Computed values

r2SCAN+rVV10 predicts that the reaction Si-O + HF → Si-F + H-O of one molecule with one Si-O bond in organosilicate glass (SiCOH) with one methyl group to three Si (modelled as Si30C10O55H30) (at one 1.62 Å bond picked as typical, with the attacked Si bonded to 4 O, and the leaving O to 2 Si at an angle of 132° to the bond) (remark: the glass is a bond-switching model) has a ΔZPE of the pre-reaction complex (vs. free molecule + bare glass) of 0.07 eV and a ZPVE contribution to the reaction energy ΔE_r (w.r.t. the gas-phase reactant and guest-free glass) of 0.09 eV. r2SCAN+rVV10 predicts that the reaction Si-O + HF → Si-F + H-O of one molecule with one Si-O bond in porous organosilicate glass (SiCOH) with two methyl groups to three Si (modelled as Si27C18O45H54) (at one 1.63 Å bond picked as typical, with the attacked Si bonded to 3 O and 1 C, and the leaving O to 2 Si at an angle of 133° to the bond) (remark: the glass is a bond-switching model) has a ΔZPE of the pre-reaction complex (vs. free molecule + bare glass) of 0.08 eV, a ZPE correction to the TS energy (relative to the gas-phase molecule and the empty glass) of 0.01 eV and a ZPVE contribution to the reaction energy ΔE_r (w.r.t. the gas-phase reactant and guest-free glass) of 0.10 eV. r2SCAN+rVV10 predicts that the reaction Si-O + HCl → Si-Cl + H-O of one molecule with one Si-O bond in FSG (SiOF) with 7 at.% F (modeled as Si36F8O68) (at one 1.59 Å bond picked as typical, with the attacked Si bonded to 1 F and 3 O, and the leaving O to 2 Si at an angle of 153° to the bond) (remark: the glass is a bond-switching model) has a ΔZPE of the pre-reaction complex (vs. free molecule + bare glass) of 0.05 eV. r2SCAN+rVV10 predicts that the reaction B-N + H2 → B-H + H-N of one molecule with one B-N bond in amorphous sp² network of BN (a single typical 1.46 Å bond between the attacked B (bound to 3 N) and the leaving N (bound to 3 B, angles to the bond 119° and 129°)) (remark: the glass is a bond-switching model) has a ΔZPE of the pre-reaction complex (vs. free molecule + bare glass) of 0.03 eV. r2SCAN+rVV10 predicts that the reaction Si-CH3 + H2 → Si-H + CH4 of one molecule with one Si-CH3 bond in hydrogenated amorphous SiC with 42 atomic percent hydrogen (simulated as Si40C44H60) (at one 1.88 Å bond picked for a low transition state and for a low product, with the attacked Si bonded to 2 C and 2 Si, and the leaving C to 3 H and 1 Si at angles of 108°, 109° and 114° to the bond) (remark: the glass is a bond-switching model) has a ΔZPE of the pre-reaction complex (vs. free molecule + bare glass) of 0.13 eV and a ZPE-corrected minus uncorrected reaction energy (relative to the free gas and the empty glass, by-product released to the gas phase) of 0.15 eV. r2SCAN+rVV10 predicts that the reaction Si-O + H2S → Si-SH + H-O of one molecule with one Si-O bond in SiO2 (amorphous) (attack on Si bonded to 4 O, cleaving one typical 1.61 Å bond to O that bridges 2 Si at 158°) (remark: a learned potential made the glass) has a ΔZPE of the pre-reaction complex (vs. free molecule + bare glass) of 0.07 eV, a ZPE correction to the TS energy (relative to the gas-phase molecule and the empty glass) of 0.08 eV and a ZPVE contribution to the reaction energy ΔE_r (w.r.t. the gas-phase reactant and guest-free glass) of 0.14 eV. r2SCAN+rVV10 gives the reaction Si-O + H2 → Si-H + H-O of one molecule with one Si-O bond in borophosphosilicate glass with three B and two P to 14 Si (modelled as Si28B6P4O75) (at one 1.62 Å bond picked for a low product, with the attacked Si bonded to 4 O, and the leaving O to 1 B and 1 Si at an angle of 121° to the bond) (remark: the glass is a bond-switching model; other bonds change too; includes a lasting rearrangement of the glass) a ΔZPE of the pre-reaction complex (vs. free molecule + bare glass) of 0.04 eV, a ZPE correction to the TS energy (relative to the gas-phase molecule and the empty glass) of 0.11 eV and a ZPVE contribution to the reaction energy ΔE_r (w.r.t. the gas-phase reactant and guest-free glass) of 0.26 eV. r2SCAN+rVV10 gives the reaction Si-O + HF → Si-F + H-O of one molecule with one Si-O bond in SiCO glass without hydrogen (carbon content 9 at.%, represented by Si42C10O64) (local geometry of one site selected for a low transition state: Si–O 1.67 Å, Si–O–Si 133°, 4 O nearest neighbours at the attacked Si, 2 Si at the leaving O) (remark: the glass is a bond-switching model) a ΔZPE of the pre-reaction complex (vs. free molecule + bare glass) of 0.07 eV, a ZPE correction to the TS energy (relative to the gas-phase molecule and the empty glass) of 0.01 eV and a ZPVE contribution to the reaction energy ΔE_r (w.r.t. the gas-phase reactant and guest-free glass) of 0.12 eV. r2SCAN+rVV10 gives the reaction Hf-O + H2O → Hf-OH + H-O of one molecule with one Hf-O bond in Hf2Si2O5N2 (amorphous) (for one typical Hf–O bond of length 2.36 Å, Hf bound to 6 O and 1 N, departing O bound to 3 Hf, Hf–O–Hf angles of 91° and 124° to this bond) (remark: a learned potential made the glass) a ΔZPE of the pre-reaction complex (vs. free molecule + bare glass) of 0.13 eV. r2SCAN+rVV10 predicts that the reaction B-N + H2 → B-H + H-N of one molecule with one B-N bond in amorphous SiBCN with 8% H (modelled as Si28B24N54C8H10) (at one 1.4 Å bond picked as typical, with the attacked B bonded to 2 N and 1 C, and the leaving N to 1 H, 1 B and 1 Si at angles of 120° and 123° to the bond) (remark: the glass is a bond-switching model; this glass's gap and easiest reactions may be those of defects) has a ΔZPE of the pre-reaction complex (vs. free molecule + bare glass) of 0.06 eV. r2SCAN+rVV10 gives the reaction Si-N + H2 → Si-H + H-N of one molecule with one Si-N bond in hydrogenated amorphous silicon carbon nitride (SiCN:H) with 39 at.% H (model composition Si36N22C28H54) (at one 1.77 Å bond picked for a low product, with the attacked Si bonded to 1 H, 1 N and 2 C, and the leaving N to 1 H and 2 Si at angles of 114° and 121° to the bond) (remark: the glass is a bond-switching model) a ΔZPE of the pre-reaction complex (vs. free molecule + bare glass) of 0.03 eV, a ZPE correction to the TS energy (relative to the gas-phase molecule and the empty glass) of 0.12 eV and a ZPVE contribution to the reaction energy ΔE_r (w.r.t. the gas-phase reactant and guest-free glass) of 0.26 eV. r2SCAN+rVV10 gives the reaction Si-OH + HF → Si-F + H2O of one molecule with one Si-OH bond in SiO2 (amorphous, Si:OH = 6:1, model formula Si36O75H6) (one typical bond, r(Si–O) = 1.61 Å, CN(attacked Si) = 4 O, CN(leaving O) = 1 H + 1 Si, θ at O = 124° relative to the bond) (remark: the glass is a bond-switching model) a ΔZPE of the pre-reaction complex (vs. free molecule + bare glass) of 0.08 eV and a ZPE-corrected minus uncorrected reaction energy (relative to the free gas and the empty glass, by-product released to the gas phase) of 0.01 eV. r2SCAN+rVV10 predicts that the reaction Si-O + H2 → Si-H + H-O of one molecule with one Si-O bond in phosphosilicate glass (P/Si molar ratio 0.125, simulated as Si32P4O74) (attack on Si bonded to 4 O, cleaving one typical 1.62 Å bond to O that bridges 2 Si at 137°) (remark: the glass is a bond-switching model) has a ΔZPE of the pre-reaction complex (vs. free molecule + bare glass) of 0.09 eV, a ZPE correction to the TS energy (relative to the gas-phase molecule and the empty glass) of 0.12 eV and a ZPVE contribution to the reaction energy ΔE_r (w.r.t. the gas-phase reactant and guest-free glass) of 0.26 eV. r2SCAN+rVV10 predicts that the reaction Si-N + H2O → Si-OH + H-N of one molecule with one Si-N bond in hydrogenated amorphous silicon nitride (a-SiN:H, 20 at.% H, Si44N62H26 supercell) (a single typical 1.8 Å bond between the attacked Si (bound to 4 N) and the leaving N (bound to 3 Si, angles to the bond 113° and 140°)) (remark: the glass is a bond-switching model; includes a lasting rearrangement of the glass) has a ΔZPE of the pre-reaction complex (vs. free molecule + bare glass) of 0.12 eV. r2SCAN+rVV10 gives the reaction Si-N + NH3 → Si-NH2 + H-N of one molecule with one Si-N bond in amorphous Si3N4 (at one 1.65 Å bond picked for a low transition state and for a low product, with the attacked Si bonded to 4 N, and the leaving N to 3 Si at angles of 118° and 132° to the bond) (remark: a learned potential made the glass) a ΔZPE of the pre-reaction complex (vs. free molecule + bare glass) of 0.13 eV. r2SCAN+rVV10 predicts that the reaction Si-C + H2O → Si-OH + H-C of one molecule with one Si-C bond in OSG network (SiCOH) of composition Si32C16O48H32 whose bridging units are 25% CH2 (for one 1.87 Å Si–C bond selected for low product energy, attacked Si coordinated by 2 O and 2 C, leaving C by 2 H and 2 Si, at 107°, 111° and 116° to the breaking bond) (remark: the glass is a bond-switching model) has a ΔZPE of the pre-reaction complex (vs. free molecule + bare glass) of 0.07 eV, a ZPE correction to the TS energy (relative to the gas-phase molecule and the empty glass) of -0.05 eV and a ZPVE contribution to the reaction energy ΔE_r (w.r.t. the gas-phase reactant and guest-free glass) of 0.12 eV.